| crystal | symmetry | functional | result |
|---|---|---|---|
| CaScAuZn | P4mm | r²SCAN | absorption cross section per unit volume of a small sphere in water from 400 to 700 nm 27 μm²/μm³; absorption cross section per unit volume of a small sphere in water from 700 to 1350 nm 6.7 μm²/μm³ |
| AsClEuO₂ | #11 | r²SCAN | n(As 4p) per atom summed over filled states 1.7; As 4p-band center vs. VBM (occupied states) -6.94 eV; n(O 2p) per atom summed over filled states 4.6; O 2p-band center vs. VBM (occupied states) -6.29 eV; n(Cl 3p) per atom summed over filled states 5.4; Cl 3p-band center vs. VBM (occupied states) -5.40 eV |
| AgHg₂InSe₄ | #8 | HSE06 | calculated electronic band gap 0.23 eV |
| Cl₆FeHf | #15 | r²SCAN+U+rVV10 | Weiss constant θ -2.3 K |
| Y2Mg3Fe2 | Cmmm | r²SCAN | average QTAIM charge of Y 1.39 e; average QTAIM charge of Mg 0.09 e; average QTAIM charge of Fe -1.53 e |
| ordered CaPd₂As₁.₅P₀.₅ | #115 | r²SCAN | unscreened Drude plasma frequency ħω_p 4.05 eV; minimum principal-axis bare plasma energy ħω_p,min 3.09 eV; energy of the lowest plasmon mode 15.03 eV; −ε_1/ε_2 at 633 nm 0.94; solar absorptance of an opaque sample 39 %; daylight transmittance of a 10 nm film 48 % |
| RbCaPbF7 | Cmcm | r²SCAN shifted to the HSE06 gap | n (E ∥ a, λ = 589 nm) 1.52; refractive index along the b axis at 589 nm 1.51; index of refraction along c at a wavelength of 589 nm 1.49 |
| GeMn₂Ru | #216 | r²SCAN | CIE L* 77; redness (a*) 1; b* 2; chroma C* 2 |